Calculated properties

According to HSE06-D3(BJ)//r²SCAN+rVV10, the reaction ZrCp(NMe2)3 → Zr(C5H5)(NMe2)2* + NMe2* (dissociative adsorption) on SiO2(0001) (α-quartz, bare, siloxane termination) (1.44 nm² cell) (remark: another bond may react more easily; may be largely strain; one edge is a state of the slab's back) has a calculated thin-slab Eg including surface states in the adsorbed-product state of 4.18 eV. At the HSE06-D3(BJ)//r²SCAN+rVV10 level, the reaction N-Al(NH2)(OiPr)* + NH3 → N-Al(NH2)2* + iPrOH (co-reactant's ligand exchange; following N-H* + AlMe2(OiPr) → N-AlMe(OiPr)* + CH4 and then N-AlMe(OiPr)* + NH3 → N-Al(NH2)(OiPr)* + CH4; the grafted Al is bonded to one N and two NH2 of the surface) on β-Si3N4(0001) with NH2 at 6.0 × 10¹⁴ cm⁻² and NH at 6.0 × 10¹⁴ cm⁻² (1.50 nm² cell) shows a calculated E_gap (thin slab, incl. surface states, before reaction) of 4.29 eV, a highest occupied orbital energy E_HOMO of the unreacted slab (vacuum level at zero) of -5.08 eV, a lowest unoccupied eigenvalue of the slab prior to the step (E_vac = 0) of -0.79 eV, a calculated thin-slab band gap with surface states for the product surface after any gaseous product has desorbed of 4.06 eV, a post-reaction HOMO level of the slab relative to E_vac (any gaseous by-product removed) of -4.88 eV and a slab ε_LUMO referenced to the vacuum level (after the step, any evolved gas removed) of -0.83 eV. According to HSE06-D3(BJ)//r²SCAN+rVV10, the etch step (*Ge)(*Si)(*SiF)GeF + H(g) → (*Ge)(*Si)GeHF + *SiF• (H• breaking the Ge-Si dimer bond, from the Ge side) on (2×1)-reconstructed Si0.5Ge0.5(100) surface with each dimer atom terminated by one fluorine atom (at a site with one Ge that starts bonded to F at 1.75, Si at 2.40, Si at 2.47 and Ge at 2.44 Å, whose 2.47 Å bond breaks, 1.22 nm² cell) (remark: its k-points omit Γ, so the gap may be too wide; one random arrangement of the alloy) has a calculated electronic gap of the starting thin slab model, counting surface states of 1.82 eV, a slab valence band maximum (VBM) including surface states, relative to vacuum, before reaction of -7.38 eV and a vacuum-referenced lowest unoccupied eigenvalue of the slab prior to the step of -5.55 eV. According to HSE06-D3(BJ)//r²SCAN+rVV10, the etch step (*Ge)2GeF2 + F2(g) → (*Ge)GeF3 + *GeF (F2 breaking the Ge-Ge back bond; once the site has reacted with 1 HF) on slab of Ge(111) whose top-layer atoms are each capped with one H (1.25 nm² cell) (remark: its k-points omit Γ, so the gap may be too wide) has a calculated electronic gap of the starting thin slab model, counting surface states of 1.89 eV, a slab valence band maximum (VBM) including surface states, relative to vacuum, before reaction of -5.39 eV and a vacuum-referenced lowest unoccupied eigenvalue of the slab prior to the step of -3.50 eV.